First-principles data

1. C22H18CuN10O14S4 (P-1): HSE06 maximum absolute local magnetic moment on Cu (atomic-sphere integration) 0.74 μ_B
2. CsAgP2O6 (P21/c): r2SCAN energy above the ground-state hull 0.0 meV/atom, E_coh 4.82 eV atom⁻¹, mass density 4.02 g cm⁻³